DFT results

With DFT (r2SCAN), we obtain for orthorhombic Pd2IrS2 (Ibam) a volume of 15.7 Å3/atom.